Computed values

Within DFT-r2SCAN, largely disordered HfPb/amorphous HfO2 (remark: a learned potential made the glass; this method failed its lab check) is found to have an effective work function of 3.624 eV.
Within DFT-r2SCAN, Cu3Lu on amorphous ZrO2 (remark: a learned potential made the glass; this method failed a lab check: effective work function on HfO₂) is found to have an effective work function of 3.724 eV.
crystalline Ir3W/amorphous HfO2 was studied in DFT-r2SCAN (remark: a learned potential made the glass; this method failed its lab check), where its effective work function equals 4.678 eV.
Within DFT-r2SCAN, crystalline NbZrC2/amorphous ZrO2, interfacial oxygen 7 nm⁻² (remark: a learned potential made the glass; this method failed its lab check) is found to have an effective work function of 3.480 eV.
largely disordered LuRu/amorphous HfO2, interfacial oxygen 2 nm⁻² was studied in DFT-r2SCAN (remark: a learned potential made the glass; this method failed its lab check), where its effective work function equals 3.731 eV.
crystalline Ni/amorphous HfO2, interfacial oxygen 7 nm⁻² was studied in DFT-r2SCAN (remark: a learned potential made the glass; this method failed its lab check), where its effective work function equals 6.073 eV.
Within DFT-r2SCAN, crystalline Pt3Nb/amorphous ZrO2, interfacial oxygen 4.5 nm⁻² (remark: a learned potential made the glass; this method failed its lab check) is found to have an effective work function of 5.057 eV.
CoPb/amorphous SiO2 was studied in DFT-r2SCAN (remark: a learned potential made the glass), where its effective work function equals 3.942 eV, its Φm,vac (separated metal slab) equals 3.901 eV and its unrelaxed interfacial separation energy per unit area equals 0.056 J m-2.
largely disordered Zr3Cd/amorphous Al2O3, interfacial oxygen 7 nm⁻² was studied in DFT-r2SCAN (remark: a learned potential made the glass; this method failed its lab check), where its effective work function equals 3.544 eV.
Zr3Fe/amorphous ZrO2 was studied in DFT-r2SCAN (remark: a learned potential made the glass; this method failed a lab check: effective work function on HfO₂), where its effective work function equals 3.679 eV.
Within DFT-r2SCAN, Ru on amorphous HfO2 (remark: a learned potential made the glass; this method failed a lab check: effective work function on HfO₂) is found to have an effective work function of 4.468 eV.
crystalline Al/amorphous ZrO2, interfacial oxygen 2 nm⁻² was studied in DFT-r2SCAN (remark: a learned potential made the glass; this method failed its lab check), where its effective work function equals 3.547 eV.